Computed values

* SiOCH model surface of methylated a-SiO2 (2.8 Si-CH3/nm², 1.4 OH/nm²), (2,4-dimethylpentadienyl)(ethylcyclopentadienyl)ruthenium adsorbed on a full inhibitor layer of bis(dimethylamino)dimethylsilane (bound by SiMe2(NMe2)2 + H* → SiC4H12N* + C2H7N; 0.7 per nm²), 1.45 nm² cell: HSE06-D3(BJ)//r2SCAN+rVV10 (remark: not checked against measurements; one patch of a glass that a learned potential made; the slab may have a lower form) molecular E_ads, negative for exothermic adsorption -0.83 eV
* clean (0001) surface of ruthenium, tetrakis(ethylmethylamido)hafnium adsorbed on a full inhibitor layer of 3-hexyne (bound by hexyne → C6H9* + ½ H2; 3.2 per nm²), 1.57 nm² cell: optB88-vdW//r2SCAN+rVV10 (remark: not checked against measurements) molecular E_ads, negative for exothermic adsorption -1.06 eV
* clean (110) surface of tungsten, (cyclopentadienyl)tris(dimethylamido)hafnium adsorbed on a full inhibitor layer of butylamine (bound by BuNH2 → C4H10N* + ½ H2; 6.1 per nm²), 1.48 nm² cell: optB88-vdW//r2SCAN+rVV10 (remark: not checked against measurements) molecular E_ads, negative for exothermic adsorption -0.81 eV
* OH- and NH-terminated β-Si3N4(0001) (6.0 OH/nm², 6.0 NH/nm²), (cyclopentadienyl)trimethoxohafnium adsorbed, 1.50 nm² cell: ωB97M-V//r2SCAN+rVV10 (remark: not checked against measurements; the slab has a lower form) molecular E_ads, negative for exothermic adsorption -1.29 eV
* clean (100)-oriented TiN surface, (1-ethyl-1,4-cyclohexadiene)(ethylbenzene)ruthenium adsorbed on a full inhibitor layer of 3-hexyne (bound by hexyne → C6H9* + ½ H2; 2.8 per nm²), 1.78 nm² cell: optB88-vdW//r2SCAN+rVV10 (remark: not checked against measurements) molecular E_ads, negative for exothermic adsorption -1.07 eV
* amorphous Al2O3 with 7.2 OH/nm², Mo(CO)6 adsorbed on a full inhibitor layer of pivalic acid (bound by tBuCOOH + OH* → C5H9O2* + H2O; 3.6 per nm²), less one molecule per cell,, 1.11 nm² cell: HSE06-D3(BJ)//r2SCAN+rVV10 (remark: not checked against measurements; one patch of a glass that a learned potential made; the slab has a lower form) molecular E_ads, negative for exothermic adsorption -0.59 eV
* amorphous HfO2 with 6.7 OH/nm², dimethylbis(methylcyclopentadienyl)hafnium adsorbed on a full inhibitor layer of butanethiol (bound by BuSH + OH* → C4H9S* + H2O; 3.3 per nm²), 1.19 nm² cell: r2SCAN+rVV10 (remark: not checked against measurements; one patch of a glass that a learned potential made) molecular E_ads, negative for exothermic adsorption -0.80 eV